{"compound": "trigonal K3NaFe2O8", "space_group": "P-3m1, no. 164", "system": "iron-site osmium, site fraction 1/4", "method": "r2SCAN", "net spin magnetization integrated over the cell [μB]": 7.999, "maximum site-projected spin moment [μB]": 1.390}
{"compound": "Sr2HfPtO6", "space_group": "C2/m", "system": "neutral O interstitial, 30-atom cell, from the pure elements", "method": "r²SCAN+D3(BJ)-ATM", "remark": "doubtful: it includes the strain energy of another functional's geometry", "defect formation energy [eV]": 1.48}
{"compound": "tetragonal Ru2PtGa3", "space_group": "P4/mmm, no. 123", "system": "ruthenium-site cobalt, site fraction 1/8", "method": "rev-vdW-DF2", "density of electronic states g(E) within roughly 0.4 eV on either side of the Fermi level [states/eV per atom]": 0.429}
{"compound": "CaCuPtGe2", "space_group": "I-4m2", "system": "(100) surface, 6.3 Å film", "method": "HSE12+SOC", "theoretical band-gap energy [eV]": 0.00}
{"compound": "LiTbSe2", "space_group": "R-3m", "system": "(11-20) surface, 6.0 Å film", "method": "SevenNet-0 (machine-learned potential)", "E_surf [J/m^2]": 0.84}
{"compound": "hexagonal Zr3MnAl3Si2 (10-10)", "space_group": "P-62m, no. 189", "system": "film 11.4 angstroms in thickness", "method": "HSE06", "density of electronic states g(E) within roughly 0.2 eV on either side of the Fermi level [states/eV per atom]": 0.280}
{"compound": "trigonal Mg2Y3In", "space_group": "P-3m1, no. 164", "system": "indium-site cadmium, dopant: Cd, 16.7%", "method": "SOGGA", "density of electronic states g(E) within roughly 0.4 eV on either side of the Fermi level [states/eV per atom]": 0.899}
{"compound": "Ca4CuNi3Si8", "space_group": "C2/m", "method": "PBEsol", "avg. distance from Ni to its 6 NNs [Å]": 2.319, "avg. distance from Cu to its 6 NNs [Å]": 2.368}
{"compound": "orthorhombic HfSn2SiO8", "space_group": "Immm, no. 71", "method": "HSE03", "theoretical band-gap energy [eV]": 3.76}
{"compound": "cubic RaF2", "space_group": "Fm-3m, no. 225", "method": "TASK", "theoretical band-gap energy [eV]": 9.33}
{"compound": "rhombohedral Sn4S6SeTe", "space_group": "R3m, no. 160", "system": "neutral tellurium-on-sulfur antisite (site 1 of 2), 24-site supercell, all Δμ = 0 relative to the elemental phases", "method": "r2SCAN", "defect formation energy [eV]": 0.84}
{"compound": "hexagonal Nb3Te4", "space_group": "P63/m, no. 176", "system": "niobium-site molybdenum, site fraction 1/12", "method": "HISS", "density of electronic states g(E) within roughly 0.4 eV on either side of the Fermi level [states/eV per atom]": 0.183}
{"compound": "monoclinic Zr2TaSe5Te", "space_group": "Cm, no. 8", "system": "freestanding sheet, thickness of 2 layers", "method": "r²SCAN+D3(BJ)", "remark": "doubtful", "work function [eV]": 5.04}
{"compound": "hexagonal Pd6Ge2S", "space_group": "P-62m, no. 189", "system": "palladium-site manganese (4-fold site), dopant: Mn, 8.33%", "method": "PBEsol", "a-axis length [Å]": 6.729, "c [Å]": 3.286, "doped-site bond distance d_avg, averaged over the 4 nearest neighbours [Å]": 2.339, "change in average atomic volume [%]": -0.854}
{"compound": "V2Mo", "space_group": "I4/mmm", "system": "(110) surface, 10.6 Å film", "method": "PBEsol", "density of electronic states g(E) within roughly 0.2 eV on either side of the Fermi level [states/eV per atom]": 1.058}
{"compound": "monoclinic HfTi2GeO8", "space_group": "Pm, no. 6", "system": "neutral hydrogen interstitial, 24-site supercell, all Δμ = 0 relative to the elemental phases", "method": "PBEsol", "remark": "doubtful", "defect formation energy [eV]": 0.80}